First-principles data

At the HISS level, a (10-10) film of Hf6Sn2Ge (about 13 Å thick (on the ordered crystal's own axes), with Pb for the outermost Sn) shows a workfunction of 3.99 eV.
At the rev-vdW-DF2 level, the (010) surface plane of Ti₂Pt₃ intermetallic [No. 63] (7.1-Å-thick slab) shows a N(E) within ~0.2 eV of E_F of 0.656 states/eV per atom.
At the GGA-PBEsol level, the (110) surface plane of IrCo₂Ni₂Al₅ intermetallic [No. 99] (4.1-Å-thick slab) shows a spin polarisation in the vicinity of the Fermi level of -20.63 % and a highest spin magnetic moment among all atomic sites of 0.518 μB.
At the SG4 level, Cu2CdGeTe4 [C2] shows an average volume per atom of 27.9 Å3/atom.
At the MACE-MPA-0 (machine-learned potential) level, the neutral Rh vacancy (VRh) (4-fold site) in Ba₂Rh₃IrSn₄ intermetallic [No. 115] (relative to the pure elements, supercell of 30 atoms) shows a ΔE_f of 0.69 eV.
According to r²SCAN+SOC, Nb₉Ni₂Pt₁₆ intermetallic [No. 12] (intermediate defect pair) has a N(E) within ~0.4 eV of E_F of 0.575 states/eV per atom.
At the r²SCAN level, Pb substituting for Al (site 2 of 3) in Ti4TaAl5 [P4/mmm] (1 in 20) shows a N(E) within ~0.4 eV of E_F of 0.719 states/eV per atom.
At the WC level, the (010) surface plane of magnesium cadmium sulfide MgCdS₂ [No. 59] (13.2-Å-thick slab) shows a CBM depth below vacuum of 4.12 eV.
According to r²SCAN, a neutral Fe antisite on the Rh site (FeRh) in Fe₇Rh intermetallic [No. 229] (32 atoms per supercell) has a N(E) within ~0.4 eV of E_F of 0.665 states/eV per atom, a spin polarisation in the vicinity of the Fermi level of -59.76 %, a total magnetic moment per cell of 81.9 μB and a highest spin magnetic moment among all atomic sites of 2.960 μB.
According to GGA-PBEsol, vanadium incorporated on the Mo sublattice in Ta₄Mo₂RuCo intermetallic [No. 166] (site fraction 1/8) has a ΔE_sub of 0.26 eV.
According to r²SCAN, a (0001) film of Ir4Co (about 11 Å thick ({111} on the underlying cubic axes), with Ru for the outermost Ir) has a workfunction of 5.16 eV.
According to GGA-PBEsol, a neutral H interstitial defect (Hᵢ) in strontium bismuth bromide Sr₄BiBr₅ [No. 12] (30 atoms per supercell) has a theoretical widest band gap in the vicinity of the Fermi level of 1.306 eV and a theoretical HOMO-LUMO gap of 0.000 eV.
At the r²SCAN+D3(BJ) level, an atomically thin sheet of hafnium tantalum telluride HfTa₂Te₆ [No. 12] (1-layer-thick film) shows a N(E) within ~0.2 eV of E_F of 0.606 states/eV per atom.
According to r²SCAN, Pd substituting for As in Cu3AsS4 [Pmn21] (1 in 4) has a lattice parameter a of 7.411 Å, a b-axis lattice constant of 6.384 Å, a unit-cell edge length c of 6.117 Å, an avg. dopant–NN distance (4 neighbors) of 2.312 Å and a volumetric strain based on volume per atom of -0.032 %.
At the r²SCAN level, Sr incorporated on the La sublattice (SrLa) in lanthanum scandium palladium antimonide La₂ScPd₄Sb₃ [No. 21] (site fraction 1/6) shows a N(E) within ~0.4 eV of E_F of 0.489 states/eV per atom.
According to GGA-PBEsol, a neutral Ge vacancy (site 6 of 6) in Sn3Ge7Si2 [C2] (36-atom cell, from the pure elements) has a ΔE_f of 2.30 eV.